First-principles data

r²SCAN molecular dynamics gives one impact of a neutral 14.3 eV Xe atom on pristine platinum (111) surface (45° off-normal incidence, aimed along a line 1.37 Å from one top-layer Pt atom and 0.74 Å from another, substrate temperature 0 K, depths relative to the highest substrate atom, negative above it) (remark: one trajectory, not a mean) a distance from the projectile to its nearest atom (at 83.8 fs) of 2.02 Å, a distance from the projectile to its nearest atom (at 91.5 fs) of 2.10 Å, a distance from the projectile to its nearest atom (at 147.8 fs) of 2.58 Å, a distance from the projectile to its nearest atom (at 202.4 fs) of 3.47 Å, a distance from the projectile to its nearest atom (at 238.6 fs) of 3.96 Å and a distance from the projectile to its nearest atom (at 293 fs) of 4.72 Å. r²SCAN molecular dynamics gives one impact of a neutral 8 eV He atom on pristine tungsten (100) surface (perpendicular impact on a slab at 0 K, lateral offsets of 1.27 Å from an uppermost W and 1.01 Å from W lying 1.5 Å below the top, depth positive below the highest host atom) (remark: one trajectory, not a mean) a distance from the projectile to its nearest atom (at 0.7 fs) of 3.51 Å, a distance from the projectile to its nearest atom (at 4 fs) of 2.91 Å, a distance from the projectile to its nearest atom (at 7.4 fs) of 2.35 Å, a distance from the projectile to its nearest atom (at 10.8 fs) of 1.83 Å, a distance from the projectile to its nearest atom (at 14.7 fs) of 1.47 Å and a distance from the projectile to its nearest atom (at 15.6 fs) of 1.46 Å. r²SCAN molecular dynamics predicts that one impact of a neutral 25 eV Ar atom on single MoS$_{2}$ sheet (normally incident, aimed 1.44 Å from one top-layer S atom and 1.89 Å from another, substrate temperature 0 K, depths relative to the highest substrate atom, negative above it) (remark: one trajectory, not a mean) has a distance from the projectile to its nearest atom (at 77.1 fs) of 2.36 Å, a distance from the projectile to its nearest atom (at 155 fs) of 2.49 Å, a distance from the projectile to its nearest atom (at 187.5 fs) of 2.54 Å, a distance from the projectile to its nearest atom (at 199.2 fs) of 2.89 Å and a distance from the projectile to its nearest atom (at 221.5 fs) of 3.79 Å. r²SCAN molecular dynamics gives one impact of a neutral 25 eV Ar atom on p(2×2)-reconstructed clean Si(100) with buckled dimers (incident along the normal, on a line that passes 1.31 Å from Si 0.7 Å below the top and 0.90 Å from Si 1.4 Å below the top, slab at 0 K, depths below the host's highest atom, negative above it) (remark: one trajectory, not a mean) a distance from the projectile to its nearest atom (at 1.2 fs) of 3.77 Å, a distance from the projectile to its nearest atom (at 7.1 fs) of 3.17 Å, a distance from the projectile to its nearest atom (at 13 fs) of 2.59 Å, a distance from the projectile to its nearest atom (at 19.1 fs) of 2.07 Å, a distance from the projectile to its nearest atom (at 25.9 fs) of 1.72 Å and a distance from the projectile to its nearest atom (at 27.5 fs) of 1.71 Å. r²SCAN molecular dynamics predicts that one impact of a neutral 36 eV Ar atom on graphite (0001) substrate (normally incident, aimed 0.70 Å from one top-layer C atom and 0.72 Å from another, substrate temperature 0 K, depths relative to the highest substrate atom, negative above it) (remark: one trajectory, not a mean) has a distance from the projectile to its nearest atom (at 66.8 fs) of 2.89 Å, a distance from the projectile to its nearest atom (at 93.7 fs) of 2.69 Å, a distance from the projectile to its nearest atom (at 113.4 fs) of 2.62 Å, a distance from the projectile to its nearest atom (at 128.3 fs) of 2.92 Å and a distance from the projectile to its nearest atom (at 144.3 fs) of 3.42 Å. r²SCAN molecular dynamics gives one impact of a neutral 25 eV Cl atom on clean monoclinic HfO$_{2}$($\bar{1}$11) surface (incident at 90° to the surface plane, undeflected path 0.80 Å from O and 1.59 Å from Hf, respectively 1.2 and 1.2 Å beneath the highest host atom, depth positive below that atom, target temperature 0 K) (remark: one trajectory, not a mean) a distance from the projectile to its nearest atom (at 0.8 fs) of 3.71 Å, a distance from the projectile to its nearest atom (at 6.1 fs) of 3.23 Å, a distance from the projectile to its nearest atom (at 11.5 fs) of 2.82 Å, a distance from the projectile to its nearest atom (at 16.8 fs) of 2.34 Å, a distance from the projectile to its nearest atom (at 22.3 fs) of 1.81 Å and a distance from the projectile to its nearest atom (at 28.8 fs) of 1.49 Å. r²SCAN molecular dynamics gives one impact of a neutral 35 eV Ar atom on pristine copper (111) surface (perpendicular incidence, nominal impact point 0.1 Å from the topmost Cu, incidence axis 0.10 Å from Cu in the top layer and 1.36 Å from Cu 2.1 Å below that layer, T$_{s}$ = 0 K, depth zero at the host's topmost atom and increasing into the bulk) (remark: one trajectory, not a mean) a distance from the projectile to its nearest atom (at 1 fs) of 3.97 Å, a distance from the projectile to its nearest atom (at 6 fs) of 3.32 Å, a distance from the projectile to its nearest atom (at 11 fs) of 2.67 Å, a distance from the projectile to its nearest atom (at 16 fs) of 2.03 Å, a distance from the projectile to its nearest atom (at 21.4 fs) of 1.42 Å and a distance from the projectile to its nearest atom (at 23.9 fs) of 1.31 Å. r²SCAN molecular dynamics gives one impact of a neutral 5 eV Cl atom on rearranged form of amorphous SiO2 with F (incident along the normal, aimed at a point 0.1 Å from the highest Si atom, on a line that passes 0.89 Å from F 0.8 Å above the top and 0.10 Å from Si 0.4 Å below the top, slab at 0 K, depths below the host's highest atom, negative above it) (remark: one trajectory, not a mean; a learned potential made the glass) a distance from the projectile to its nearest atom (at 1.3 fs) of 3.26 Å, a distance from the projectile to its nearest atom (at 13.3 fs) of 2.65 Å, a distance from the projectile to its nearest atom (at 25.4 fs) of 2.08 Å, a distance from the projectile to its nearest atom (at 35.2 fs) of 1.85 Å, a distance from the projectile to its nearest atom (at 42.4 fs) of 1.96 Å and a distance from the projectile to its nearest atom (at 70.4 fs) of 2.12 Å. r²SCAN molecular dynamics predicts that one impact of a neutral 25 eV F atom on pristine molybdenum (110) surface (perpendicular impact on a slab at 0 K, lateral offsets of 0.87 Å from an uppermost Mo and 0.84 Å from Mo lying 2.1 Å below the top, depth positive below the highest host atom) (remark: one trajectory, not a mean) has a distance from the projectile to its nearest atom (at 0.5 fs) of 3.04 Å, a distance from the projectile to its nearest atom (at 4.3 fs) of 2.44 Å, a distance from the projectile to its nearest atom (at 7.9 fs) of 1.86 Å, a distance from the projectile to its nearest atom (at 11.8 fs) of 1.36 Å, a distance from the projectile to its nearest atom (at 13.2 fs) of 1.29 Å and a distance from the projectile to its nearest atom (at 17 fs) of 1.57 Å.